Calculated properties

MnSeO4 (Ama2)
functional: SevenNet-l3i5 (machine-learned potential)
remark: doubtful: it includes the strain energy of another functional's geometry
energy relative to the Pnma phase: 284.8 meV atom⁻¹

F3 Mg1 Na1 (Cmcm), started as Cmc21
functional: r²SCAN+rVV10
energy relative to the Pnma phase: 26.35 meV atom⁻¹

Ca1 H2 (P4$_2$/mnm)
functional: PW91
remark: doubtful: it includes the strain energy of another functional's geometry
energy relative to the Pnma phase: 115.0 meV atom⁻¹

Cr1 P1 (Fm$\bar{3}$m)
functional: MACE-MPA-0 (machine-learned potential)
energy relative to the Pnma phase: 376.9 meV atom⁻¹

cubic BaSi$_2$
functional: rSCAN
remark: doubtful: it includes the strain energy of another functional's geometry
energy relative to the Pnma phase: 17.82 meV atom⁻¹

O3 Sr1 Zr1 (P4/mbm)
functional: vdW-DF-C09
energy relative to the Pnma phase: 17.04 meV atom⁻¹

I1 S1 Sb1 (Pnma), started as Pna21
functional: r²SCAN+D3(BJ)
remark: doubtful: it includes the strain energy of another functional's geometry
energy relative to the Pnma phase: 0.03 meV atom⁻¹

F2 Ge1 (P2$_1$2$_1$2$_1$)
functional: DFT (LDA)
remark: doubtful: it includes the strain energy of another functional's geometry
energy relative to the Pnma phase: -21.61 meV atom⁻¹

Ir1 S2 (P$\bar{3}$m1)
functional: optB88-vdW
remark: doubtful: it includes the strain energy of another functional's geometry
energy relative to the Pnma phase: 110.9 meV atom⁻¹

hexagonal HgO
functional: DFT (r2SCAN)
remark: doubtful: it includes the strain energy of another functional's geometry
energy relative to the Pnma phase: 3.52 meV atom⁻¹

β-SnSe
functional: DFT (LDA)
energy relative to the Pnma phase: 6.19 meV atom⁻¹

Li1 Mn1 O4 P1 (Fdd2)
functional: PBE+U
remark: not the ground state; doubtful: it includes the strain energy of another functional's geometry
energy relative to the Pnma phase: 48.31 meV atom⁻¹

AgTe (Fm-3m)
functional: DFT (LDA)
remark: doubtful: it includes the strain energy of another functional's geometry
energy relative to the Pnma phase: -48.39 meV atom⁻¹

BaI2 (P-3m1)
functional: PBE+D3
remark: doubtful: it includes the strain energy of another functional's geometry
energy relative to the Pnma phase: 58.25 meV atom⁻¹

Fe1 H1 O2 (Cmcm), started as Cmcm
functional: SevenNet-l3i5 (machine-learned potential)
energy relative to the Pnma phase: 19.81 meV atom⁻¹

Ni1 Si1 (P6$_3$/mmc)
functional: GFN1-xTB (tight binding)
energy relative to the Pnma phase: 76.35 meV atom⁻¹

rutile TiO$_2$ (P4$_2$/mnm)
functional: Buckingham (force field)
energy relative to the Pnma phase: -343.8 meV atom⁻¹

Ge1 Pd1 (F$\bar{4}$3m)
functional: PW91
remark: doubtful: it includes the strain energy of another functional's geometry
energy relative to the Pnma phase: 416.1 meV atom⁻¹

C11b MoGe$_2$
functional: rSCAN
remark: doubtful: it includes the strain energy of another functional's geometry
energy relative to the Pnma phase: 45.17 meV atom⁻¹

Pt1 Si1 (P6$_3$mc)
functional: DFT-PBE
remark: doubtful: it includes the strain energy of another functional's geometry
energy relative to the Pnma phase: 273.6 meV atom⁻¹

NaSbO3 (Pm-3m)
functional: DFT (r2SCAN)
remark: doubtful
energy relative to the Pnma phase: 84.50 meV atom⁻¹

Ir1 Si1 (Pm$\bar{3}$m)
functional: WC
remark: doubtful: it includes the strain energy of another functional's geometry
energy relative to the Pnma phase: 401.4 meV atom⁻¹

MoO$_3$-II
functional: PET-MAD-S 1.6 (machine-learned potential)
remark: doubtful: it includes the strain energy of another functional's geometry
energy relative to the Pnma phase: -1.16 meV atom⁻¹

TlI-type SnS
functional: PET-MAD-S 1.6 (machine-learned potential)
remark: doubtful: it includes the strain energy of another functional's geometry
energy relative to the Pnma phase: 25.40 meV atom⁻¹

BaCl2 (P-62m)
functional: TPSS
remark: doubtful: it includes the strain energy of another functional's geometry
energy relative to the Pnma phase: 4.26 meV atom⁻¹

BaCO3 (P63/mmc)
functional: AM05
remark: doubtful: it includes the strain energy of another functional's geometry
energy relative to the Pnma phase: 105.0 meV atom⁻¹

Nb1 P1 (P6$_3$/mmc), started as NiAs type
functional: DFT-PBE
remark: doubtful: it includes the strain energy of another functional's geometry
energy relative to the Pnma phase: -84.41 meV atom⁻¹

calcite CaCO$_3$ (R$\bar{3}$c)
functional: MACE-MPA-0 (machine-learned potential)
energy relative to the Pnma phase: -12.06 meV atom⁻¹

Ge1 Pt1 (F$\bar{4}$3m)
functional: WC
remark: doubtful: it includes the strain energy of another functional's geometry
energy relative to the Pnma phase: 362.1 meV atom⁻¹

Ge1 Ni1 (F$\bar{4}$3m)
functional: LAK
remark: doubtful: it includes the strain energy of another functional's geometry
energy relative to the Pnma phase: 560.2 meV atom⁻¹

cubic perovskite KTaO$_3$, started as R3c
functional: vdW-DF-cx
remark: doubtful: it includes the strain energy of another functional's geometry
energy relative to the Pnma phase: -283.2 meV atom⁻¹

Li1 O3 Ta1 (Cmcm)
functional: RPBE
remark: doubtful: it includes the strain energy of another functional's geometry
energy relative to the Pnma phase: -8.47 meV atom⁻¹